First-principles data

Formula	Space group	System	Theory	Remark	Result	measured
Sr2Rh	Fm-3m	(110) surface	DFT-r2SCAN	-	E_vac − EF 2.51 eV	-
MnTh2N3	Immm	-	the RPA on the volume (on r²SCAN's orbitals)	-	volume in the random-phase approximation 14.28 Å3/atom	-
MnFeB	C2/m	(101) surface plane	DFT-r2SCAN	-	E_vac − EF 3.95 eV	-
Fe3Pd4Cu	P4/mmm	(111) surface plane	DFT-r2SCAN	-	E_vac − EF 4.36 eV	-
C15 ZrCo2	-	-	DFT-r2SCAN	-	compression modulus 165 GPa	bulk modulus = 153 GPa
ThBN	Cmcm	-	DFT-r2SCAN	-	crystallographic density Dx 10.56 g/cm3; signed distance to the hull of all other phases (positive above) 1 meV/atom; E_coh 6.98 eV/atom; Fermi-level density of states 0.27 per eV per atom	-
Nb2Co3Ga	P63/mmc	(11-22) surface plane	DFT-r2SCAN	-	E_vac − EF 4.31 eV	-
HgMoO4	C2/c	-	G0W0 with the Bethe-Salpeter equation (from r²SCAN)	estimated for the indirect exciton, with the direct one at 3.71 eV	computed optical band gap (G0W0-BSE) 3.49 eV	-
ZrMn2	P63/mmc	(11-22) surface plane	DFT-r2SCAN	-	E_vac − EF 3.88 eV	-
Ti2Co3Sn2	R3m	-	DFT-r2SCAN	-	crystallographic density Dx 7.98 g/cm3; signed distance to the hull of all other phases (positive above) 23 meV/atom; E_coh 4.64 eV/atom; Fermi-level density of states 0.67 per eV per atom	-
Sr3Zr2O7	I4/mmm	-	DFT-r2SCAN	-	E_form -3.45 eV/atom	-
rock salt MgS	-	-	DFT-r2SCAN	-	modulus of elasticity in shear 58 GPa; elastic modulus 139 GPa	-